Crystal & Space group & Case & Functional & Computed width of the largest electronic gap close to E$_F$ [eV] & Computed electronic gap between occupied and empty levels [eV] & measured \\
\hline
GaInP$_2$ & Cm, No. 8 & Se-on-P substitution (site 2 of 6), 1 in 18 & AM05 & 0.244 & 0.000 & undoped GaInP2 (phase not stated): band gap = 1.8 eV \\